Simulation summary

We ran PBEsol on Ta3CN2 (space group Amm2) (+1.5% biaxial strain in the (010) plane) (remark: doubtful: the average over energy may be far from the value at the Fermi level itself, and can even change the other way) and found that its density of states within about 0.2 eV of the Fermi energy is 0.219 states/eV per atom.
We ran PET-OMat-S (machine-learned potential) on Cu5EuKPd5 (space group Cmm2) (biaxial ε_∥ = +0.75%, (001) plane) and found that its average volume per atom is 17.6 A^3/atom.
We ran WC on a two-dimensional (2D) nanosheet of BiSbSe3 and found that its lowest optical phonon frequency at Γ (imaginary shown as negative) is 47.48 1/cm.
We ran MEAM (force field) on Co2Mn (space group P-3m1) (under 7.5 GPa pressure) and found that its average volume per atom is 10.9 A^3/atom.